Calculated properties

TiVRuC (P-3m1), Ir substituting for Ru, 25% Ir by DFT (PBE) -> DOS within ~0.4 eV of EF 0.720 states/eV per atom
Al2TaNbTe8, 2D sheet by DFT (r2SCAN) -> DOS within ~0.4 eV of EF 0.322 states/eV per atom
MnP-type platinum monosilicide by DFT (r2SCAN) -> DOS within ~0.4 eV of EF 0.226 states/eV per atom
Rh2As (Fm-3m, No. 225) by optB88-vdW -> DOS within ~0.4 eV of EF 0.395 states/eV per atom